KCdCl$_{3}$ [Pnma] / r2SCAN+rVV10 / G: 13 GPa / modulus of elasticity in tension: 34 GPa
Nb$_{3}$WCrSiB$_{2}$ [Fmm2] / r2SCAN / G: 170 GPa / modulus of elasticity in tension: 418 GPa